Ti2NiPd6 intermetallic (space group Fmmm, no. 69) was studied in r²SCAN, where its mean Bader effective charge QB of Ti equals 1.56 e, its mean Bader effective charge QB of Ni equals -0.18 e and its mean Bader effective charge QB of Pd equals -0.49 e.
the potassium palladium fluoride KPdF3 (space group Pm-3m, no. 221) was studied in r²SCAN, where its mean Bader effective charge QB of K equals 0.91 e, its mean Bader effective charge QB of Pd equals 1.28 e and its mean Bader effective charge QB of F equals -0.73 e.
MnPd6Ag3 intermetallic (space group P2_1/m, no. 11) was studied in r²SCAN, where its mean Bader effective charge QB of Mn equals 0.90 e, its mean Bader effective charge QB of Pd equals -0.20 e and its mean Bader effective charge QB of Ag equals 0.10 e.
Lu2Pd2Pb (space group P4/mbm) was studied in r²SCAN, where its mean Bader effective charge QB of Lu equals 1.64 e, its mean Bader effective charge QB of Pd equals -1.33 e and its mean Bader effective charge QB of Pb equals -0.62 e.
Within r²SCAN, Sc6P5S (space group C2/m, no. 12) is found to have a mean Bader effective charge QB of Sc of 1.71 e, a mean Bader effective charge QB of P of -1.76 e and a mean Bader effective charge QB of S of -1.45 e.
Within r²SCAN, La3Zn2Al9 (space group Immm) is found to have a mean Bader effective charge QB of La of 1.23 e, a mean Bader effective charge QB of Zn of -0.88 e and a mean Bader effective charge QB of Al of -0.21 e.
Ca3Pd9B2As (space group P-3m1) was studied in r²SCAN, where its mean Bader effective charge QB of Ca equals 1.43 e, its mean Bader effective charge QB of Pd equals -0.45 e, its mean Bader effective charge QB of B equals 0.13 e and its mean Bader effective charge QB of As equals -0.46 e.
the francium beryllium oxide Fr6Be8O11 (space group P-1, no. 2) was studied in r²SCAN, where its mean Bader effective charge QB of Fr equals 0.84 e, its mean Bader effective charge QB of Be equals 1.74 e and its mean Bader effective charge QB of O equals -1.72 e.